Calculated properties

Compound & Space group & Case & Method & Remark & Result & experiment \\
\hline
Cu3Ni & #221 & - & LAK & - & mean density of states in a window of roughly ±0.4 eV centred on E_F 0.549 states/eV per atom & - \\
LaCu2 & #191 & neutral Cu vacancy, 36 atoms per supercell & PBEsol & - & mean density of states in a window of roughly ±0.4 eV centred on E_F 0.663 states/eV per atom & - \\
FeNiSi4 & #166 & - & r2SCAN & - & mean density of states in a window of roughly ±0.4 eV centred on E_F 0.397 states/eV per atom & - \\
In2BAlSb4 & #6 & - & PBE & - & mean density of states in a window of roughly ±0.4 eV centred on E_F 0.136 states/eV per atom & - \\
SnTe2 & Pa-3 & - & r2SCAN & - & mean density of states in a window of roughly ±0.4 eV centred on E_F 0.503 states/eV per atom & - \\
CaCdZn4Ge2 & R-3m & - & r2SCAN+SOC & - & mean density of states in a window of roughly ±0.4 eV centred on E_F 0.300 states/eV per atom & - \\
Ta2WMoSi8 & #35 & - & r2SCAN+rVV10 & - & mean density of states in a window of roughly ±0.4 eV centred on E_F 0.230 states/eV per atom & - \\
In3NAs2 & #156 & C replacing N, 1 in every 4 substituted & revTPSS & - & mean density of states in a window of roughly ±0.4 eV centred on E_F 0.153 states/eV per atom & - \\
Zr3TiTe8 & #10 & - & PBE & doubtful: the average over energy may be far from the value at the Fermi level itself, and can even change the other way & mean density of states in a window of roughly ±0.4 eV centred on E_F 0.376 states/eV per atom & - \\
ζ′-Au5Sn & - & - & r2SCAN & doubtful & mean density of states in a window of roughly ±0.4 eV centred on E_F 0.245 states/eV per atom & - \\
Zr3CN & #161 & - & rSCAN & - & mean density of states in a window of roughly ±0.4 eV centred on E_F 0.596 states/eV per atom & - \\
NbMoSSe3 & P3m1 & As substituting for S (next to 3 Nb), 1 in 6 & PBE+rVV10L & - & mean density of states in a window of roughly ±0.4 eV centred on E_F 0.391 states/eV per atom & - \\
HfVSi & #129 & - & PBEsol & - & mean density of states in a window of roughly ±0.4 eV centred on E_F 0.473 states/eV per atom & - \\
Ir4AlGa3 & #229 & - & PBE & doubtful & mean density of states in a window of roughly ±0.4 eV centred on E_F 0.338 states/eV per atom & - \\
Cu15Al4 & P4/mmm & Li substituting for Cu (site 5 of 6), 3.33% Li & r2SCAN & - & mean density of states in a window of roughly ±0.4 eV centred on E_F 0.292 states/eV per atom & - \\
HfNbSe4 & - & Br replacing Se (next to 1 Hf and 2 Nb) in a sheet, x_Br = 4.17% & PBE & doubtful: the cells may differ in a second way, such as a distortion that only some of them made, so their differences needn't come from the stated change & mean density of states in a window of roughly ±0.4 eV centred on E_F 0.327 states/eV per atom & - \\
Ni3Fe & #139 & - & LDA & - & mean density of states in a window of roughly ±0.4 eV centred on E_F 1.043 states/eV per atom; spin polarisation in the vicinity of the Fermi level -53.43 %; max. atomic spin moment m_s 2.806 μB & Ni3Fe (Cu3Au type (L1_2), Pm-3m): ordered moment = 2.97 μB (for Fe, 298 K, neutron diffraction and magnetization) \\
Mn6Ni16Ge7 & #225 & Ga replacing Ge (site 1 of 2), 1 in every 7 substituted & PBEsol & - & mean density of states in a window of roughly ±0.4 eV centred on E_F 0.642 states/eV per atom; net magnetic moment of the simulation cell (spin only) 23.42 μB; max. atomic spin moment m_s 3.546 μB & - \\
In2AlN2P & #156 & Ge replacing P (next to 3 Al and 1 In), 1 in every 6 substituted & PBEsol & - & mean density of states in a window of roughly ±0.4 eV centred on E_F 0.126 states/eV per atom & - \\
CuAl3 & #123 & - & r2SCAN+D3(BJ) & - & mean density of states in a window of roughly ±0.4 eV centred on E_F 0.324 states/eV per atom & - \\
Ge5SiC2 & #156 & Ga replacing Ge (next to 3 Ge and 1 Si), 1 in every 20 substituted & PBEsol & - & mean density of states in a window of roughly ±0.4 eV centred on E_F 0.154 states/eV per atom & - \\
NaAlTe2 & #38 & Bi replacing Te (4-fold site), 1 in every 18 substituted & r2SCAN+rVV10 & - & mean density of states in a window of roughly ±0.4 eV centred on E_F 0.341 states/eV per atom & - \\
Ti4NbAl2C3 & #160 & vanadium replacing Ti (site 3 of 4), x_V = 25% & PBEsol & - & mean density of states in a window of roughly ±0.4 eV centred on E_F 0.405 states/eV per atom & - \\
LiTi2O4 & #141 & - & MS2 & - & mean density of states in a window of roughly ±0.4 eV centred on E_F 0.336 states/eV per atom & - \\